Simulation summary

Formula & Symmetry & Case & Theory & Remark & Result \\
\hline
TiCo & Cmcm, orthorhombic & - & DFT (r2SCAN) & - & V/N 13.0 Å3/atom \\
InAl2C & P63/mmc, hexagonal & - & DFT-PBEsol & - & bulk modulus B 106 GPa \\
Y6AuSe5 & C2/m, monoclinic & - & DFT (r2SCAN) & doubtful: it includes the strain energy of another functional's geometry & heat of formation -1.88 eV/atom \\
Ti2In5 & P4/mbm, tetragonal & Nb on the Ti site, substitution level 1/8 & PET-MAD-S 1.6 (machine-learned potential) & - & substitution energy E_sub 0.20 eV \\
Mg2AgO6I & R3 & neutral Ag vacancy, 40-atom cell & DFT-PBEsol & - & cell spin magnetic moment 1 μ_B; maximum atom-resolved spin moment 0.152 μ_B \\
omega-titanium(10-11) & - & 11.4 Å thick film & r2SCAN+rVV10 & - & electronic DOS in a window of about ±0.2 eV centered on the Fermi energy 1.264 states/eV per atom \\
TiRuRhAl & F-43m, cubic & Si on the Al site, substitution level 1/8 & DFT-PBEsol & - & substitution energy E_sub 0.17 eV \\
Ba2AuSb & Fm-3m & (110) surface, 14.3 Å film & optB86b-vdW & doubtful: it includes the strain energy of another functional's geometry & surface energy 0.61 J/m² \\
MgCu5 & C2/m, monoclinic & - & PET-OMAD-S (machine-learned potential) & - & VRH shear modulus G 45.85 GPa; E_VRH 121.7 GPa; isotropic Poisson ratio (VRH) 0.327; polycrystalline longitudinal sound velocity 4.810 km s⁻¹; S-wave velocity of the polycrystalline material 2.440 km s⁻¹; Debye temperature from elastic wave velocities 352.8 K \\
Pt7Cu & Fm-3m, cubic & - & SCAN+rVV10 & - & electronic DOS in a window of about ±0.4 eV centered on the Fermi energy 1.069 states/eV per atom \\
LiAgMn2Zr2S8 & Imm2, orthorhombic & - & DFT (LDA) & not the ground state; doubtful: it includes the strain energy of another functional's geometry & mixing energy relative to LiMnZrS4 and AgMnZrS4 in the Imma structure -0.166 meV/atom \\
ordered Rb1.5K0.5CuP & Pm, monoclinic & neutral vacant Rb site (site 2 of 3), periodic cell with 32 atoms & PBEsol0 & - & theoretical largest energy gap near the Fermi level 1.430 eV; maximum atom-resolved spin moment 0.103 μ_B \\
Hf4Fe(100) & I4/m, tetragonal & 11.5 Å thick film & hybrid DFT (HSE06) & - & magnetization M 0.12 Bohr magnetons per atom \\
HgRhF6 & R-3 & neutral Hg interstitial, 32-atom cell, from the pure elements & DFT (r2SCAN) & doubtful & defect formation energy -1.01 eV \\
Sr2Pt4PdGa3 & P-4m2, tetragonal & Cd on the Ga site (8-fold site), substitution level 1/12 & optB88-vdW & - & electronic DOS in a window of about ±0.4 eV centered on the Fermi energy 0.428 states/eV per atom \\
NbAu4(101) & I4/m, tetragonal & 10.5 Å thick film & hybrid DFT (HSE06) & doubtful: it includes the strain energy of another functional's geometry & surface energy 1.36 J/m² \\
CuAsF5 & C2/c, monoclinic & - & r2SCANh & - & cell spin magnetic moment 4 μ_B; maximum atom-resolved spin moment 0.815 μ_B \\
ordered Mo0.5W0.5GeSi & Amm2, orthorhombic & - & DFT (r2SCAN) & - & mean separation ⟨d⟩ between molybdenum and its 10 closest neighbors 2.660 angstrom \\
Nb3S4 & P63/m & Te substituting for S (6-fold site), 1 in 16 & hybrid DFT (HSE06) & - & electronic DOS in a window of about ±0.4 eV centered on the Fermi energy 0.325 states/eV per atom \\
ordered RbMg0.5Cd0.5F3 & P4/mmm, tetragonal & neutral vacant Cd site, 40-atom supercell, elemental reference states & DFT-PBEsol & doubtful & defect formation energy 7.40 eV \\
orthorhombic lanthanum yttrium oxide & - & H on the O site (4-fold site), substitution level 1/24 & r2SCAN+D3(BJ)-ATM & - & substitution energy E_sub 6.28 eV \\
CrIr3 & Pm-3m, cubic & Pd on the Cr site, substitution level 1/8 & MS-B86bl & - & electronic DOS in a window of about ±0.4 eV centered on the Fermi energy 0.783 states/eV per atom; spin polarization around the Fermi energy 18.09 %; cell spin magnetic moment 8.421 μ_B; maximum atom-resolved spin moment 2.087 μ_B \\
ordered Cd0.75Hg0.25O(010) & Pmn21, orthorhombic & 12.7 Å thick film & DFT-PBEsol & - & surface energy 0.65 J/m² \\
BaMgAu & P4/nmm, tetragonal & - & r2SCAN+SOC & - & heat of formation -0.59 eV/atom \\
SrZn3Ga & I4mm, tetragonal & neutral Zn self-interstitial, periodic cell with 25 atoms & hybrid DFT (HSE06) & - & electronic DOS in a window of about ±0.4 eV centered on the Fermi energy 0.324 states/eV per atom \\
FrLuS2(11-20) & R-3m, rhombohedral & 6.0 Å thick film & hybrid DFT (HSE06) & - & surface energy 0.57 J/m² \\
ordered TaMoSe2.5Te1.5 & P3m1, trigonal & neutral Ta self-interstitial, periodic cell with 36 atoms & DFT (r2SCAN) & doubtful: the cells may differ in a second way, such as a distortion that only some of them made, so their differences needn't come from the stated change & electronic DOS in a window of about ±0.4 eV centered on the Fermi energy 0.346 states/eV per atom; cell spin magnetic moment 0.000 μ_B; maximum atom-resolved spin moment 0.000 μ_B \\
Nb4V2C3 & P31m, trigonal & - & DFT (r2SCAN) & - & electronic DOS in a window of about ±0.2 eV centered on the Fermi energy 0.406 states/eV per atom \\
Sc2Pt2Ga & Immm, orthorhombic & Ge on the Ga site, substitution level 1/6 & vdW-DF3-opt2 & - & electronic DOS in a window of about ±0.4 eV centered on the Fermi energy 0.675 states/eV per atom \\
RhPt(110) & I41/amd, tetragonal & 8.2 Å thick film & r2SCAN+SOC & - & electronic DOS in a window of about ±0.2 eV centered on the Fermi energy 1.767 states/eV per atom \\
PdNiGa & P4/nmm, tetragonal & Ag on the Pd site, substitution level 1/8 & DFT (r2SCAN) & - & substitution energy E_sub 0.84 eV \\
strontium thioaluminate & Cccm, orthorhombic & - & PBEsol+D3(BJ) & - & theoretical largest energy gap near the Fermi level 3.812 eV; theoretical E_gap (HOMO-LUMO) 3.812 eV \\